{"formula": "Al3 Ge1 Ni4", "sg": "R3", "case": "(11-20) face, outermost layer Al, subsurface NiGe and, on the other side, outermost layer Al, subsurface NiAl", "xc": "r²SCAN", "average surface energy [J/m2]": 1.92, "mean tensile surface stress τ (in-plane average) [N/m]": 2.6}
{"formula": "Ge1 S1 U1", "sg": "P4/nmm", "case": "(001) face, outermost layer S, subsurface U", "xc": "r²SCAN", "surface energy γ [J/m2]": 0.6}
{"formula": "Ag1 Cu4 Sm1", "sg": "F-43m", "case": "(110) face, outermost layer SmCu2Ag, subsurface 2 Cu", "xc": "r²SCAN", "WF [eV]": 3.1}
{"formula": "orthorhombic CuGaSeS", "sg": "I212121, No. 24", "case": "Pr substituting for Cu", "xc": "r2SCAN with HSE06 band edges", "remark": "further charges may be stable", "0–0 transition energy for hole capture starting from charge state 0 [eV]": 1.26, "reorganisation energy λ for hole capture by a centre of charge 0 [eV]": 0.55, "average phonon energy for hole capture in charge state 0 [meV]": 18, "classical barrier for nonradiative hole capture in charge state 0 [eV]": 0.23, "peak photon energy emitted if hole capture by the 0 charge state is radiative [eV]": 0.71, "emission linewidth at 300 K for hole capture by the 0 charge state [eV]": 0.40}
{"formula": "Ir3 Si1", "sg": "I4/mcm", "case": "dilute Zr solute", "xc": "r²SCAN", "remark": "it replaces Si; with a chemical potential of -1.7 eV for the replaced atom", "ΔH_sol (elemental solute reference) [eV]": -1.60}
{"formula": "Ca3 O7 Ti2", "sg": "Cmc21", "case": "calcium-on-titanium antisite (Ca_Ti), in the growth regime where the defect forms most readily", "xc": "r2SCAN with HSE06 band edges", "midgap formation energy [eV]": 2.03}
{"formula": "As2 Dy1 K3 S8", "sg": "C2/c", "case": "(010) face, outermost layer K (out of KS2), subsurface half a layer of K, 2 S (out of KS2) and 2 As, from the bulk band edges", "xc": "HSE06", "remark": "4f levels left out", "electron affinity χ [eV]": 2.3}
{"formula": "BeSiP2", "sg": "I-42d", "case": "O on P's site, in the growth that favours it most", "xc": "r2SCAN with HSE06 band edges", "formation energy at the VBM for charge state +1 [eV]": 1.83, "formation energy at the VBM for charge state 0 [eV]": 3.26, "formation energy at the VBM for charge state -1 [eV]": 4.81, "formation energy at the VBM for charge state -2 [eV]": 7.43}
{"formula": "α-Ga4GeO8", "case": "chromium on the gallium site (Cr_Ga), on the 4i (0.24, 0, 0.64) site", "xc": "r2SCAN with HSE06 band edges", "remark": "further charges may be stable", "zero-phonon transition energy for electron capture by the q = +1 defect [eV]": 2.61, "relaxation energy E_rel (electron capture, initial charge +1) [eV]": 0.84, "avg. phonon energy (e⁻ capture at q = +1) [meV]": 82, "lower-bound Huang-Rhys factor for capture of an electron by the defect with charge +1": 10.2, "classical CC-diagram barrier to nonradiative electron trapping by a defect of charge +1 [eV]": 0.95, "PL band maximum ħω_max for radiative capture of a CBM electron in charge state +1 [eV]": 1.78}
{"formula": "Ca2 Ge1 Mg2 Si1", "sg": "P4mm", "case": "germanium monovacancy (V_Ge)", "xc": "DD-RSH-CAM", "remark": "further charges may be stable", "(+2/+1) CTL above the VBM [eV]": 0.34, "(+2/+1) CTL below the CBM [eV]": 0.04, "(+1/0) CTL above the VBM [eV]": 0.38, "donor ionization energy (+1/0) [eV]": 0.01}
{"formula": "Cu6 Se8 Sn1 W1", "sg": "F-43m", "case": "copper monovacancy (V_Cu), in the growth regime where the defect forms most readily", "xc": "r2SCAN with HSE06 band edges", "midgap formation energy [eV]": 0.42}
{"formula": "baghdadite (Ca3ZrSi2O9)", "case": "zirconium-on-silicon antisite (Zr_Si), crystallographic site 4e at (0.17, 0.62, 0.68), synthesis conditions most favoring the defect", "xc": "r2SCAN with HSE06 band edges", "midgap formation energy [eV]": 2.18}